{"compound": "Si(100) 2×1 with both atoms of every dimer bearing one Cl", "system": "etch step (*Si)2(*SiCl)Si• + CH3Cl(g) → (*Si)2(*SiCl)SiCl + CH3(g) (the dangling bond taking Cl from CH3Cl), 1.18 nm² cell", "method": "transition-state theory on RPBE//r2SCAN+rVV10", "remark": "r2SCAN+rVV10 missed its lab check on barriers; semilocal DFT tends to lower or remove radicals' barriers", "log10 r (r in s⁻¹ per free site) from the gas phase at 1 Torr, 25 °C": -4.7, "log10 r (r in s⁻¹ per free site) from the gas phase at 1 Torr, 250 °C": -1.5, "log10 r (r in s⁻¹ per free site) from the gas phase at 1 Torr, 600 °C": 0.5}
{"compound": "F-terminated α-cristobalite SiO2(101) (4.9 F nm⁻²)", "system": "etch step (*O)2SiF2 + CF2(g) → (*O)SiF2-CF2-*O (CF2 inserting into the Si-O back bond; once the site has reacted with 1 HF), 1.63 nm² cell", "method": "transition-state theory on RPBE//r2SCAN+rVV10", "remark": "r2SCAN+rVV10 missed its lab check on barriers", "log₁₀ of the barrier-crossing rate (s⁻¹ per free site) from the gas phase at 25 °C and 1 Torr": -14.1, "log₁₀ of the barrier-crossing rate (s⁻¹ per free site) from the gas phase at 250 °C and 1 Torr": -7.8, "log₁₀ of the barrier-crossing rate (s⁻¹ per free site) from the gas phase at 600 °C and 1 Torr": -4.2}